{"compound": "PbLaAuSeTe2", "space_group": "Cmcm", "system": "on the lattice of PbLaAgSeTe2", "method": "PET-OMAD-S (machine-learned potential)", "remark": "without LO-TO splitting", "top optical phonon [cm⁻¹]": 155}